Relaxed structures from a DFT study of these cases:
- atomic S on the Al-terminated Al3Ti(110) surface; 1.4 S atoms/nm²
- subsurface interstitial S under the Al-terminated Al3Ti(110) surface; 1.4 S atoms/nm²
- inward diffusion of S at the Al-terminated Al3Ti(110) surface; 1.4 S atoms/nm²
- outward diffusion of S at the Al-terminated Al3Ti(110) surface; 1.4 S atoms/nm²
- the transition state for diffusion of S into the Al-terminated Al3Ti(110) surface; 1.4 S atoms/nm²

They can include metastable forms, forms that only their symmetry keeps from distorting, and reference structures, such as a clean host or a free molecule. Many lattices were held, and may come from another functional. Learned potentials proposed many of the starting structures, and made any amorphous part.

A slab (42 Al, 1 S and 12 Ti atoms), relaxed in rev-vdW-DF2 with the first 18 atoms held:
55
Lattice="9.1961 0 0 -4.0263 7.6053 0 0 0 24.3" pbc="T T F"
Al 4.598 0 5.5
Al 6.992 1.268 5.5
Al 0.191 2.535 5.5
Al 2.585 3.803 5.5
Al 4.979 5.07 5.5
Al -1.823 6.338 5.5
Ti 0 0 6.854
Al 2.394 1.268 6.854
Ti 4.789 2.535 6.854
Al -2.013 3.803 6.854
Ti 0.381 5.07 6.854
Al 2.776 6.338 6.854
Al 4.598 0 8.209
Al 6.992 1.268 8.209
Al 0.191 2.535 8.209
Al 2.585 3.803 8.209
Al 4.979 5.07 8.209
Al -1.823 6.338 8.209
Ti 2.394 1.266 9.63
Al 4.789 2.535 9.561
Ti -2.014 3.804 9.644
Al 0.381 5.07 9.561
Ti 2.778 6.337 9.63
Al -4.026 7.604 9.568
Al 6.992 1.271 10.933
Al 0.188 2.538 10.933
Al 2.585 3.8 10.927
Al 4.983 5.066 10.945
Al -1.821 6.333 10.945
Al 0.574 7.604 10.927
Al 2.393 1.262 12.312
Ti 4.781 2.532 12.251
Ti 0.388 5.075 12.251
Al 2.782 6.336 12.311
Ti -4.024 7.6 12.268
Al -2.014 3.804 12.358
Al 4.595 0.011 13.622
Al 6.992 1.268 13.631
Al 0.19 2.536 13.632
Al 2.577 3.812 13.623
Al 4.994 5.059 13.679
Al -1.822 6.319 13.679
Ti 2.389 1.272 15.009
Ti 2.774 6.344 15.009
Al 4.771 2.543 15.138
Ti -2.025 3.823 15.146
Al 0.384 5.089 15.139
Al -4.023 7.598 15.136
Al 4.671 0.016 16.267
Al 7.005 1.259 16.275
Al 0.19 2.519 16.276
Al 2.53 3.751 16.268
Al 4.765 5.122 16.362
Al -1.746 6.544 16.362
S -2.54 4.797 17.538

A slab (42 Al, 1 S and 12 Ti atoms), relaxed in rev-vdW-DF2 with the first 18 atoms held:
55
Lattice="9.1961 0 0 -4.0263 7.6053 0 0 0 24.3" pbc="T T F"
Al 4.598 0 5.5
Al 6.992 1.268 5.5
Al 0.191 2.535 5.5
Al 2.585 3.803 5.5
Al 4.979 5.07 5.5
Al -1.823 6.338 5.5
Ti 0 0 6.854
Al 2.394 1.268 6.854
Ti 4.789 2.535 6.854
Al -2.013 3.803 6.854
Ti 0.381 5.07 6.854
Al 2.776 6.338 6.854
Al 4.598 0 8.209
Al 6.992 1.268 8.209
Al 0.191 2.535 8.209
Al 2.585 3.803 8.209
Al 4.979 5.07 8.209
Al -1.823 6.338 8.209
Ti 2.395 1.268 9.621
Al 4.792 2.537 9.562
Ti -2.009 3.804 9.639
Al 0.381 5.07 9.557
Ti 2.772 6.336 9.637
Al 5.167 7.604 9.565
Al 4.595 0.001 10.93
Al 6.992 1.269 10.94
Al 0.193 2.535 10.931
Al 2.583 3.799 10.93
Al 4.98 5.069 10.939
Al -1.822 6.341 10.932
Ti 0.001 0.001 12.27
Al 2.395 1.268 12.285
Ti 4.788 2.535 12.266
Al 7.17 3.796 12.33
Ti 0.382 5.07 12.296
Al 2.789 6.345 12.326
Al 4.569 0.096 13.638
Al 6.993 1.268 13.648
Al 0.219 2.447 13.643
Al 2.648 3.726 13.638
Al 4.98 5.071 13.647
Al -1.88 6.412 13.643
S 0.382 5.072 14.635
Ti 2.392 1.269 14.988
Ti -1.808 3.913 15.084
Ti 2.566 6.231 15.078
Al 4.884 2.587 15.165
Al 5.072 7.556 15.167
Al 4.527 0.158 16.337
Al 6.99 1.271 16.312
Al 0.257 2.384 16.343
Al 2.673 3.657 16.34
Al 4.978 5.07 16.311
Al -1.912 6.481 16.342
Al 0.386 5.077 16.98

A slab (42 Al, 1 S and 12 Ti atoms), relaxed in rev-vdW-DF2 with the first 18 atoms held:
55
Lattice="9.1961 0 0 -4.0263 7.6053 0 0 0 24.3" pbc="T T F"
Al 4.598 0 5.5
Al 6.992 1.268 5.5
Al 0.191 2.535 5.5
Al 2.585 3.803 5.5
Al 4.979 5.07 5.5
Al -1.823 6.338 5.5
Ti 0 0 6.854
Al 2.394 1.268 6.854
Ti 4.789 2.535 6.854
Al -2.013 3.803 6.854
Ti 0.381 5.07 6.854
Al 2.776 6.338 6.854
Al 4.598 0 8.209
Al 6.992 1.268 8.209
Al 0.191 2.535 8.209
Al 2.585 3.803 8.209
Al 4.979 5.07 8.209
Al -1.823 6.338 8.209
Al 4.83 2.534 9.569
Ti -2.002 3.905 9.612
Al 0.436 5.042 9.61
Al -3.928 7.502 9.568
Ti 2.439 1.263 9.662
Ti 2.784 6.408 9.828
Al 7.45 1.632 10.543
Al 0.351 7.473 10.902
Al 2.679 3.723 10.965
Al 4.988 5.016 10.996
Al -1.903 6.259 11.021
Al 0.422 2.588 11.054
S 6.439 0.393 11.942
Ti 4.841 2.367 12.334
Ti 5.026 7.552 12.32
Al 2.394 1.113 12.417
Al 7.185 3.751 12.384
Ti 0.351 4.971 12.387
Al 2.88 5.788 12.594
Al 0.126 2.407 13.726
Al -1.909 6.216 13.736
Al 2.557 3.524 13.815
Al 4.985 4.845 13.809
Al 0.494 7.351 13.848
Al 7.022 1.136 14.118
Ti 7.136 3.644 15.135
Ti 2.347 1.091 15.156
Al 4.761 2.339 15.314
Ti 2.729 6.13 15.268
Al 5.123 7.409 15.338
Al 0.342 4.875 15.351
Al 0.133 2.334 16.394
Al 4.947 4.881 16.443
Al -1.852 6.165 16.396
Al 2.545 3.597 16.453
Al 0.521 7.442 16.483
Al 6.931 1.105 16.663

A slab (42 Al, 1 S and 12 Ti atoms), relaxed in rev-vdW-DF2 with the first 18 atoms held:
55
Lattice="9.1961 0 0 -4.0263 7.6053 0 0 0 24.3" pbc="T T F"
Al 4.598 0 5.5
Al 6.992 1.268 5.5
Al 0.191 2.535 5.5
Al 2.585 3.803 5.5
Al 4.979 5.07 5.5
Al -1.823 6.338 5.5
Ti 0 0 6.854
Al 2.394 1.268 6.854
Ti 4.789 2.535 6.854
Al -2.013 3.803 6.854
Ti 0.381 5.07 6.854
Al 2.776 6.338 6.854
Al 4.598 0 8.209
Al 6.992 1.268 8.209
Al 0.191 2.535 8.209
Al 2.585 3.803 8.209
Al 4.979 5.07 8.209
Al -1.823 6.338 8.209
Al 0.003 0.001 9.568
Ti 2.395 1.268 9.623
Al 4.787 2.533 9.59
Ti 7.177 3.802 9.622
Al 0.38 5.07 9.577
Ti 2.78 6.339 9.622
Al 4.578 0.017 10.934
Al 6.992 1.269 10.914
Al 0.209 2.519 10.924
Al 2.588 3.801 10.935
Al 4.981 5.065 10.894
Al -1.826 6.342 10.934
Al 2.406 1.28 12.31
Al -1.918 3.722 12.258
Ti 0.37 5.067 12.312
Al 2.668 6.416 12.262
Ti 5.147 7.522 12.281
Ti 4.818 2.631 12.375
Al 6.981 1.272 13.64
Al 0.193 2.544 13.636
Al 2.547 3.799 13.628
S 4.979 5.074 13.6
Al -1.786 6.357 13.64
Al 4.597 0.028 13.653
Al -0.002 0.139 14.939
Ti 7.11 3.826 14.941
Ti 2.402 1.28 15.029
Ti 2.854 6.326 14.96
Al 0.377 5.075 15.185
Al 4.784 2.464 15.361
Al 5 5.08 16.244
Al 7.01 1.261 16.34
Al 0.159 2.563 16.32
Al 2.572 3.808 16.262
Al -1.84 6.346 16.317
Al 0.595 7.555 16.294
Al 5.129 7.552 17.557

A slab (42 Al, 1 S and 12 Ti atoms), relaxed in rev-vdW-DF2 with the first 18 atoms held:
55
Lattice="9.1961 0 0 -4.0263 7.6053 0 0 0 24.3" pbc="T T F"
Al 4.598 0 5.5
Al 6.992 1.268 5.5
Al 0.191 2.535 5.5
Al 2.585 3.803 5.5
Al 4.979 5.07 5.5
Al -1.823 6.338 5.5
Ti 0 0 6.854
Al 2.394 1.268 6.854
Ti 4.789 2.535 6.854
Al -2.013 3.803 6.854
Ti 0.381 5.07 6.854
Al 2.776 6.338 6.854
Al 4.598 0 8.209
Al 6.992 1.268 8.209
Al 0.191 2.535 8.209
Al 2.585 3.803 8.209
Al 4.979 5.07 8.209
Al -1.823 6.338 8.209
Ti 2.395 1.266 9.633
Al 4.79 2.529 9.552
Ti 7.181 3.802 9.618
Al 0.376 5.079 9.592
Ti 2.776 6.339 9.619
Al -4.022 7.6 9.552
Al 6.992 1.264 10.918
Al 0.191 2.539 10.938
Al 2.581 3.806 10.939
Al 4.982 5.069 10.918
Al -1.817 6.336 10.97
Al 0.569 7.6 10.971
Ti 9.192 0.002 12.22
Ti 4.79 2.54 12.219
Al 2.396 1.264 12.331
Al -2.01 3.808 12.298
Al 2.768 6.339 12.3
Ti 0.375 5.08 12.358
Al 6.98 1.258 13.625
Al 0.182 2.543 13.647
Al 2.58 3.813 13.649
Al 4.994 5.077 13.624
Al 4.615 0.002 13.734
Al -1.833 6.325 13.731
Al 9.129 0.009 14.917
Al 4.816 2.597 14.916
Ti -1.987 3.765 14.991
Ti 2.791 6.293 14.996
Ti 2.388 1.276 15.083
Al 0.361 5.104 15.325
Al 6.85 1.307 16.314
Al 5.03 5.201 16.311
Al 0.149 2.466 16.391
Al 2.664 3.791 16.393
S -0.855 7.349 16.883
Al 4.354 1.715 17.375
Al -3.149 7.519 17.399

A slab (42 Al, 1 S and 12 Ti atoms), relaxed in rev-vdW-DF2 with the first 18 atoms held:
55
Lattice="9.1961 0 0 -4.0263 7.6053 0 0 0 24.3" pbc="T T F"
Al 4.598 0 5.5
Al 6.992 1.268 5.5
Al 0.191 2.535 5.5
Al 2.585 3.803 5.5
Al 4.979 5.07 5.5
Al -1.823 6.338 5.5
Ti 0 0 6.854
Al 2.394 1.268 6.854
Ti 4.789 2.535 6.854
Al -2.013 3.803 6.854
Ti 0.381 5.07 6.854
Al 2.776 6.338 6.854
Al 4.598 0 8.209
Al 6.992 1.268 8.209
Al 0.191 2.535 8.209
Al 2.585 3.803 8.209
Al 4.979 5.07 8.209
Al -1.823 6.338 8.209
Al 0.574 5.181 9.41
Ti 7.066 3.74 9.523
Al 4.739 2.507 9.605
Al 5.157 7.595 9.565
Ti 2.396 1.268 9.679
Ti 2.825 6.362 9.692
Al 4.633 0.019 11.02
Al 6.997 1.268 11.001
Al 0.326 2.304 11.01
Al 2.621 3.819 11.017
Al 4.983 5.073 11.003
Al -1.929 6.569 11.012
S -0.764 4.45 11.101
Ti 4.79 2.534 12.336
Ti 0.044 0.022 12.372
Al 2.868 6.386 12.408
Al 2.452 1.297 12.463
Al 7.023 3.724 12.727
Ti 0.56 5.165 12.699
Al 4.645 0.078 13.781
Al 7.056 1.25 13.774
Al 0.264 2.535 13.825
Al 2.675 3.795 13.78
Al 4.996 5.132 13.78
Al -1.78 6.396 13.825
Ti 2.808 6.352 15.145
Ti 2.458 1.299 15.184
Al 0.052 0.026 15.306
Al 4.866 2.573 15.316
Ti -1.927 3.847 15.301
Al 0.441 5.097 15.534
Al 4.653 0.063 16.442
Al 7.054 1.277 16.434
Al 2.671 3.806 16.443
Al 5.023 5.112 16.437
Al 0.278 2.523 16.476
Al -1.78 6.413 16.477

A slab (42 Al, 1 S and 12 Ti atoms), relaxed in rev-vdW-DF2 with the first 18 atoms held:
55
Lattice="9.1961 0 0 -4.0263 7.6053 0 0 0 24.3" pbc="T T F"
Al 4.598 0 5.5
Al 6.992 1.268 5.5
Al 0.191 2.535 5.5
Al 2.585 3.803 5.5
Al 4.979 5.07 5.5
Al -1.823 6.338 5.5
Ti 0 0 6.854
Al 2.394 1.268 6.854
Ti 4.789 2.535 6.854
Al -2.013 3.803 6.854
Ti 0.381 5.07 6.854
Al 2.776 6.338 6.854
Al 4.598 0 8.209
Al 6.992 1.268 8.209
Al 0.191 2.535 8.209
Al 2.585 3.803 8.209
Al 4.979 5.07 8.209
Al -1.823 6.338 8.209
Ti 2.404 1.249 9.639
Al 4.844 2.476 9.573
Ti 7.176 3.802 9.639
Al 0.36 5.111 9.638
Ti 2.78 6.343 9.639
Al 5.188 7.526 9.573
Al 4.617 0.002 10.918
Al 0.161 2.374 10.854
Al 2.735 3.737 10.854
Al -1.834 6.323 10.918
Al 6.979 1.28 10.975
Al 4.977 5.089 10.975
Al 2.406 1.246 12.323
Ti 4.799 2.543 12.339
S 0.852 4.181 12.265
Ti 5.158 7.601 12.339
Al -1.951 3.928 12.39
Al 2.637 6.357 12.39
Al 4.586 0.116 13.673
Al 6.975 1.3 13.679
Al 4.963 5.103 13.679
Al -1.912 6.413 13.673
Al 0.177 2.33 13.77
Al 2.762 3.699 13.77
Ti 0.368 5.095 14.359
Ti 2.4 1.258 15.055
Ti -1.961 3.821 15.19
Ti 2.731 6.305 15.19
Al 4.844 2.515 15.267
Al 5.156 7.548 15.267
Al 7.017 1.245 16.334
Al 4.985 5.037 16.335
Al 4.58 0.004 16.351
Al 0.234 2.517 16.394
Al 2.577 3.757 16.395
Al -1.814 6.354 16.35
Al 0.386 5.064 17.073

A slab (42 Al, 1 S and 12 Ti atoms), relaxed in rev-vdW-DF2 with the first 18 atoms held:
55
Lattice="9.1961 0 0 -4.0263 7.6053 0 0 0 24.3" pbc="T T F"
Al 4.598 0 5.5
Al 6.992 1.268 5.5
Al 0.191 2.535 5.5
Al 2.585 3.803 5.5
Al 4.979 5.07 5.5
Al -1.823 6.338 5.5
Ti 0 0 6.854
Al 2.394 1.268 6.854
Ti 4.789 2.535 6.854
Al -2.013 3.803 6.854
Ti 0.381 5.07 6.854
Al 2.776 6.338 6.854
Al 4.598 0 8.209
Al 6.992 1.268 8.209
Al 0.191 2.535 8.209
Al 2.585 3.803 8.209
Al 4.979 5.07 8.209
Al -1.823 6.338 8.209
Al 0.38 5.072 9.52
Al 4.832 2.513 9.577
Al 5.164 7.554 9.577
Ti 2.393 1.27 9.652
Ti -1.983 3.813 9.677
Ti 2.749 6.317 9.68
Al 4.608 0.069 10.91
Al 0.162 2.442 10.854
Al 2.675 3.77 10.867
Al -1.884 6.368 10.909
Al 7.002 1.254 10.978
Al 4.986 5.055 10.977
Ti 0.252 5.319 12.149
Ti 4.828 2.5 12.344
Ti 5.176 7.55 12.346
Al 2.488 1.091 12.431
Al 7.182 3.785 12.388
Al 2.794 6.322 12.39
S 1.201 3.464 12.765
Al 6.92 1.226 13.671
Al 5.051 5.103 13.675
Al -1.787 6.273 13.786
Al 0.603 7.538 13.785
Al 0.072 2.039 14.132
Al 3.04 3.625 14.105
Ti 7.202 3.691 15.15
Ti 2.853 6.256 15.148
Al 0.421 4.99 15.229
Ti 2.474 1.109 15.292
Al 4.903 2.309 15.459
Al 5.289 7.374 15.478
Al 7.13 1.131 16.364
Al 5.011 4.871 16.368
Al -1.741 6.159 16.457
Al 0.67 7.437 16.454
Al 0.227 2.55 16.615
Al 2.553 3.77 16.599
